Computed values

hydroxyl-terminated α-Al$_{2}$O$_{3}$(0001) at a bridging OH coverage of 15.3 nm⁻², Al atom (in C3H8AlO2; bonded to 2 O, and to 3 O of the surface) of the adsorbed product of the step O-AlMe(OiPr)* + H2O → O-Al(OH)(OiPr)* + CH4 (earlier: AlMe2(OiPr) monomer binds at O-H and loses Me as CH4), adsorbed at a surface density of 0.73 × 10¹⁴ per cm² by r2SCAN on r2SCAN+rVV10 geometries (remark: the product may have lower forms) -> screening electrons gained by the adsorbate with the core hole (Bader count, which overstates charge transfer) 0.32